rock-salt ScP in Fm-3m | HSE06 hybrid DFT | DOS near E_F (about ±0.4 eV): 0.058 states/eV per atom
BaSrLaHfO6 in Cm, #8 | DFT (PBEsol) (remark: doubtful: the cell and its end members may not have kept one structure) | ΔE_mix vs. C2/m Ba2LaHfO6 and C2/m Sr2LaHfO6: 3.779 meV atom⁻¹
CaAlSi (calcium aluminum silicide) in P4/nmm, #129 | DFT (PBEsol) | DOS near E_F (about ±0.2 eV): 0.623 states/eV per atom | Voigt–Reuss–Hill shear modulus: 37.40 GPa | Young's modulus (Voigt–Reuss–Hill average): 91.92 GPa | elastic stiffness c11: 102.4 GPa | elastic stiffness c12: 31.11 GPa | elastic stiffness c13: 35.58 GPa
CaMgTl2Br5Cl in P1 | HSE06 hybrid DFT | calculated energy gap: 4.72 eV
MgCd3Te4 (magnesium cadmium telluride) in Amm2, #38 | HSE06 hybrid DFT | calculated E_g^dir: 1.855 eV
intermetallic Sc4IrAg3 in P4/mmm, #123 | MS0 | volume: 19.0 Å³ per atom
intermetallic FeCo3Ga4 in P4/mmm, #123 | HSE06 hybrid DFT (remark: doubtful: the cell isn't fully relaxed) | net magnetic moment μ: 0.75 μ_B/atom
intermetallic TaHfW3 in I4mm, #107 | r2SCAN meta-GGA | E_f: 0.00 eV per atom